First-principles data

Within r2SCAN + spin-orbit coupling, BaNiN3 [C2/m, #12] (remark: The undoped crystal's own electrons and holes change the coefficient by 10 μV/K or more up to 10¹⁹ per cm³ at 600 K and up to 10²⁰ at 900 K, and the second set's often at heavier doping and lower temperature too. Those values, of which some even have their sign reversed, hang on the gap, and on giving electrons and holes the same relaxation time. r2SCAN usually makes a gap too narrow. HSE06 gives these bands a gap of 1.66 eV; The holes are so heavy that they may hop rather than move in bands, which the calculation assumes) is found to have a S_undoped(300 K) with DOS scattering of -640 μV K⁻¹, a S_undoped(600 K) with DOS scattering of -256 μV K⁻¹ and a S_undoped(900 K) with DOS scattering of -118 μV K⁻¹.
Sr6ZrO8 [Fm-3m, #225] was studied in r²SCAN, where its F_vib(50 K) equals 48 meV/atom, its F_vib(100 K) equals 45 meV/atom, its F_vib(200 K) equals 33 meV/atom, its F_vib(298 K) equals 12 meV/atom, its F_vib(600 K) equals -94 meV/atom and its F_vib(1000 K) equals -292 meV/atom.
Sr3AlHO4 [I4/mcm, #140] was studied in r²SCAN (remark: without LO-TO splitting), where its highest-frequency Γ mode without LO–TO splitting equals 1039 cm-1.
SrSc2O4 [Cmcm] was studied in r²SCAN, where its V/N equals 12.6 Å^3/atom.
CoGe2 [I4/mcm, #140] was studied in r²SCAN, where its relative change in cell parameter a (%) for a relative volume change of 1% equals 0.31 and its Δc/c (%) per 1% ΔV/V equals 0.38.
Within r²SCAN, Ba3SrN2F2 [Cm, #8] is found to have a static dielectric constant κ of 45.5.
Within r2SCAN + spin-orbit coupling, conduction-band electrons in InGa2F9 [P321, #150] is found to have a Seebeck coefficient (1e+18 cm⁻³ doping, 300 K) of -410 μV K⁻¹, a Seebeck coefficient (1e+19 cm⁻³ doping, 300 K) of -219 μV K⁻¹ and a Seebeck coefficient (1e+20 cm⁻³ doping, 300 K) of -71 μV K⁻¹.
NpPS4 [I41/acd, #142] was studied in r²SCAN, where its average on-site harmonic force constant for neptunium equals 110 N/m, its average on-site harmonic force constant for phosphorus equals 385 N/m and its average on-site harmonic force constant for sulfur equals 148 N/m.
half-Heusler ZrRhBi was studied in r2SCAN + spin-orbit coupling (remark: The undoped crystal's own electrons and holes change the coefficient by 10 μV/K or more up to 10¹⁸ per cm³ at 900 K, and the second set's often at heavier doping and lower temperature too. Those values hang on the gap, and on giving electrons and holes the same relaxation time. HSE06 gives these bands a gap of 1.25 eV), where its intrinsic Seebeck coefficient at 600 K equals 306 μV K⁻¹ and its intrinsic Seebeck coefficient at 900 K equals 161 μV K⁻¹.
Ce3MgAlS7 [P63, #173] (at 300 K) was studied in r²SCAN, where its median mean free path of heat-carrying phonons equals 45 nm, its median group velocity of heat-carrying phonons equals 2.4 km s⁻¹ and its median heat-carrier lifetime equals 15 ps.
Within r²SCAN, BaZnCr2O8 [R-3, #148] is found to have a first moment of the normalized barium partial phonon density of states of 81 cm-1, a first moment of the normalized zinc partial phonon density of states of 160 cm-1, a first moment of the normalized chromium partial phonon density of states of 452 cm-1 and a first moment of the normalized oxygen partial phonon density of states of 440 cm-1.
Within HSE06, Cd3BeTe4 [P-43m, #215] is found to have an ion-clamped dielectric constant of 7.08, an optical refractive index of 2.66, an optical birefringence of 0.000, an optical reflectivity at photon energies below Eg of 0.206 and an αe of 39.9 Å³ per formula unit.
BeZnSn2As4 [I-4, #82] was studied in r²SCAN, where its specific heat at constant volume at 298 K equals 0.297 kJ/(kg K).
MoCr2Si6 [C222, #21] was studied in r2SCAN + spin-orbit coupling (remark: The undoped crystal's own electrons and holes change the coefficient by 10 μV/K or more up to 10¹⁹ per cm³ at 600 K and up to 10²⁰ at 900 K, and the second set's often at heavier doping and lower temperature too. Those values hang on the gap, and on giving electrons and holes the same relaxation time. HSE06 gives these bands a gap of 1.10 eV), where its intrinsic electrical conductivity in the c direction divided by the relaxation time at room temperature equals 0.00069 ×10¹⁸ per Ω m s, its intrinsic electrical conductivity in the c direction divided by the relaxation time at 600 K equals 0.14 ×10¹⁸ per Ω m s and its intrinsic electrical conductivity in the c direction divided by the relaxation time at 900 K equals 1.2 ×10¹⁸ per Ω m s.
Within r²SCAN, InTaF6 [R-3m, #166] (remark: has imaginary modes; without LO-TO splitting) is found to have a highest-frequency Γ mode without LO–TO splitting of 684 cm-1.
Zr2Pd2InBi [I-42d, #122] was studied in HSE06 + spin-orbit coupling, where its ratio of a-axis electrical conductivity to relaxation time at room temperature without doping equals 6.6e-05 ×10¹⁸ per Ω m s, its ratio of a-axis electrical conductivity to relaxation time at 600 K without doping equals 0.046 ×10¹⁸ per Ω m s, its ratio of a-axis electrical conductivity to relaxation time at 900 K without doping equals 0.52 ×10¹⁸ per Ω m s, its intrinsic electrical conductivity in the c direction divided by the relaxation time at room temperature equals 5.8e-05 ×10¹⁸ per Ω m s, its intrinsic electrical conductivity in the c direction divided by the relaxation time at 600 K equals 0.043 ×10¹⁸ per Ω m s and its intrinsic electrical conductivity in the c direction divided by the relaxation time at 900 K equals 0.48 ×10¹⁸ per Ω m s.